Computed values

With PBE0, we obtain for Sr2HfO4 [No. 138] a volume of 15 Å^3/atom. With r2SCAN+rVV10, we obtain for RbSr2NF2 [No. 164] a heat of formation of -2.4 eV atom⁻¹.